Calculated properties

## RbFe(SeO3)(SeO4) (R-3m)
r2SCAN+U results
largest atomic moment: 3.99 μB
magnetisation: 0.00 T
lead of parallel spins over the best other order: -17 meV per magnetic atom

## AlPuO2(OH)4·2H2O (C2)
r2SCAN+rVV10 results
remark: the magnetic order is undecided
largest atomic moment: 2.54 μB
magnetisation: 0.25 T